Calculated properties

crystal & symmetry & case & method & remark & result \\
\hline
V2PBr & Amm2 & - & PBE & doubtful & cell length a 6.352 angstrom \\
AgCrTe$_{2}$ & R3m & - & PBE & - & cell length a 4.110 angstrom; unit-cell edge length c 21.73 angstrom; crystallographic density D$_{x}$ 6.503 g/cc; mean nearest-neighbour distance 2.744 angstrom \\
NbMoGe$_{2}$Si$_{2}$ & Pm & - & r²SCAN & - & cell length a 6.300 angstrom; unit-cell edge length b 3.391 angstrom; unit-cell edge length c 8.717 angstrom; crystallographic density D$_{x}$ 6.960 g/cc; mean nearest-neighbour distance 2.558 angstrom; cell angle beta (conventional cell) 90.06 ° \\
W$_{3}$Mn$_{3}$Pt$_{2}$ & P$\bar{6}$m2 & - & PBEsol & - & cell length a 5.470 angstrom; unit-cell edge length c 4.237 angstrom; crystallographic density D$_{x}$ 16.74 g/cc; mean nearest-neighbour distance 2.587 angstrom; shortest Mn nearest-neighbour distance 2.512 angstrom; maximum first-shell bond length around manganese 2.958 angstrom \\
Ga5Al2SbAs6 & R3m & - & PBEsol & - & cell length a 4.057 angstrom; unit-cell edge length c 69.65 angstrom; crystallographic density D$_{x}$ 4.887 g/cc; mean nearest-neighbour distance 2.466 angstrom; shortest As nearest-neighbour distance 2.452 angstrom; maximum first-shell bond length around arsenic 2.475 angstrom \\
In$_{2}$GaAlN$_{4}$ & P3m1 & - & PBEsol & - & cell length a 3.335 angstrom; unit-cell edge length c 10.93 angstrom; crystallographic density D$_{x}$ 6.034 g/cc; mean nearest-neighbour distance 1.993 angstrom \\
Hf$_{3}$Mo$_{3}$Sn$_{2}$ & R32 & - & r²SCAN & - & cell length a 7.551 angstrom; unit-cell edge length c 9.116 angstrom; crystallographic density D$_{x}$ 11.74 g/cc; mean nearest-neighbour distance 2.728 angstrom; shortest Hf nearest-neighbour distance 2.659 angstrom; maximum first-shell bond length around hafnium 3.368 angstrom \\
GeI$_{2}$ & - & two-dimensional (2D) nanosheet & PBE & - & cell length a 4.300 angstrom; mean nearest-neighbour distance 3.034 angstrom; z$_{max}$ − z$_{min}$ of the atomic positions 3.489 angstrom \\